DFT results

compound  space group  system  theory  electron affinity χ [eV]
BeB2C2  Pmmn  (010) surface, ending in Be over B4C4, from the bulk band edges  HSE  3.1
FeRuO4  P21/c  (001) surface, ending in 2 O over FeRu, from the bulk band edges  r²SCAN  5.8
BeZn₃S₄(110) surface  P4̄3m  outermost layer S, subsurface 2 Zn, from the bulk band edges  HSE  2.7
KZnAs  P63/mmc  (11-24) surface, ending in KZnAs over KZnAs, from the bulk band edges  HSE  2.5
GaMg₂AgS₄(110) surface  I4̄2m  outermost layer S, subsurface 2 Mg, from the bulk band edges  r²SCAN  3.6
monoclinic zirconium molybdate(111̄) surface  C2/c  outermost layer 2 O, subsurface O, from the bulk band edges  r²SCAN  5.3
barium zirconate (BaZrO₃)  Imma  (101)-oriented surface, outermost layer BaO, subsurface ZrO₂, from the bulk band edges  HSE  -0.1
B3 magnesium sulfide(110) surface  -  outermost layer MgS, subsurface MgS, from the bulk band edges  r²SCAN  2.7
YB3O6  Ibam  (100) surface, ending in 2 O over B, from the bulk band edges  HSE  0.9
MgSi2B12  Pnma  (100) surface, ending in Mg over 2 Si, from the bulk band edges  r²SCAN  3.1
chromyl fluoride (CrO₂F₂)  P2₁/c  (101̄)-oriented surface, outermost layer O, subsurface F, from the bulk band edges  r2SCAN+rVV10  6.3
Cs₃AsSe₄(001) surface  Pnma  outermost layer Cs, subsurface Se, 2 Se, As and 2 Cs, from the bulk band edges  r2SCAN+rVV10  3.5
Zn₃P₂S₈(001) surface  P4̄n2  outermost layer a half-occupied layer of Zn, subsurface Zn and 2 S, from the bulk band edges  HSE  3.9
Ca3TeO6  P21/c  (010) surface, ending in O over O and CaO, from the bulk band edges  HSE  2.3
silver copper sulfide (AgCuS)  Pnma  (001)-oriented surface, outermost layer Cu, subsurface Ag, from the bulk band edges  HSE  4.1
WVO₄(110) surface  I4₁md  outermost layer 2 O, subsurface VW, from the bulk band edges  r2SCAN+U  5.0
perovskite CrTlO₃(010) surface  -  outermost layer TlO, subsurface O, from the bulk band edges  r2SCAN+U  4.5
melilite-type V₂ZnNa₂O₇(101) surface  -  outermost layer O (out of 3 O), subsurface Na, 2 O (out of 3 O) and V, from the bulk band edges  HSE  3.7
Sr2NiUO6  P21/c  (001) surface, ending in Sr2O2 over 2 O, from the bulk band edges  HSE  1.3
silicon ditelluride (SiTe₂)  I4̄2d  (001)-oriented surface, outermost layer Si, subsurface 2 Te, from the bulk band edges  HSE  4.3
Sn₂MnSr₃O₉(011̄1) surface  P3̄m1  outermost layer MnSn₂O₆, subsurface Sr₃O₃, from the bulk band edges  r2SCAN+U  4.3
CoCaP₂O₇(001) surface  P1̄  outermost layer O, subsurface O and CaP, from the bulk band edges  r2SCAN+U  4.1
ZrCa₄N₄(133) surface  P1̄  outermost layer ZrCa4N4, subsurface ZrCa4N4, from the bulk band edges  r²SCAN  1.1
La4Ga2O9  P21/c  (011) surface, ending in O over O and 2 Ga, from the bulk band edges  HSE  1.0
LiBa3Ru2O9  Cmcm  (001) surface, ending in Li over BaO3, from the bulk band edges  r²SCAN  3.8
huangite (CaAl₆S₄O₂₈H₁₂)  -  (0001)-oriented surface, outermost layer O (out of 4 O), subsurface S, 3 O (out of 4 O) and 3 H, from the bulk band edges  HSE  2.1
SnTiO₄(010) surface  Cmmm  outermost layer O, subsurface TiSnO₂, from the bulk band edges  r²SCAN  5.3
Ga₂Na₂GeSe₆(100) surface  Fdd2  outermost layer Se, subsurface Na, from the bulk band edges  r2SCAN+rVV10  3.8
NaOH  P21/m  (11-1) surface, ending in O over NaH, from the bulk band edges  r2SCAN+rVV10  -0.1
PdNa₂F₄(111̄) surface  P2₁/c  outermost layer F, subsurface F and F, from the bulk band edges  HSE  3.3
ordered Hf₀.₅Zr₀.₅S₃(001) surface  Pm  outermost layer 2 S, subsurface Zr, from the bulk band edges  r2SCAN+rVV10  4.7
SnAg₂Te₂Se(100) surface  Cmc2₁  outermost layer Te, subsurface Ag, from the bulk band edges  HSE  4.8